compound & symmetry & theory & result \\
\hline
Y3In5O12 & Ia-3d & r2SCAN & highest lattice vibrational frequency 686 1/cm; phonon band center 313 1/cm; Debye characteristic temperature from the first moment of the phonon spectrum 600 K; largest phonon band gap 29 1/cm; vibrational energy at 0 K 58.1 meV per atom; specific heat at constant volume at 298 K 0.389 J/(g K) \\
KGdC2O6 & C2/c & r2SCAN & highest lattice vibrational frequency 1643 1/cm; maximum ωLO(Γ) 1643 1/cm; phonon band center 521 1/cm; Debye characteristic temperature from the first moment of the phonon spectrum 1000 K; largest phonon band gap 306 1/cm; vibrational energy at 0 K 97.0 meV per atom \\